r2SCAN+rVV10 gives a neutral Hg vacancy defect in ordered Hg$_{0.8}$Cd$_{0.2}$Te (No. 156) (Wyckoff position 1b at (1/3, 2/3, 0.7), in the Hg-rich limit) a ΔE$_f$ of 1.34 eV. r²SCAN predicts that a neutral Ga vacancy defect in Ta$_3$Ga$_2$ (No. 127) (Ga-rich) has a ΔE$_f$ of 3.22 eV. r²SCAN gives a neutral B vacancy defect in YFe$_2$B$_2$ (No. 139) (B-rich) a ΔE$_f$ of 1.81 eV. r²SCAN gives a neutral Sr vacancy defect in SrSi$_2$O$_5$ (No. 64) (Sr-rich) a ΔE$_f$ of 9.26 eV. r²SCAN predicts that a neutral Sb vacancy defect in B$_6$Sb (No. 166) (Sb-rich) has a ΔE$_f$ of 4.38 eV. r²SCAN gives a neutral Y vacancy defect in Y$_5$TiN$_6$ (No. 12) (4g site at (0, 0.34, 0), under Y-rich conditions) a ΔE$_f$ of 3.67 eV. r2SCAN+U+rVV10 predicts that a neutral Cl vacancy defect in MnCl$_2$·H$_2$O (No. 62) (4c position, (x, y, z) = (0.47, 0.25, 0.63), chlorine-rich environment) has a ΔE$_f$ of 4.22 eV. r2SCAN+rVV10 predicts that a neutral Sb vacancy defect in BiSb$_3$Te$_6$ (No. 160) (under Sb-rich growth conditions, 3a site at x = 0, y = 0, z = 0.5) has a ΔE$_f$ of 0.84 eV.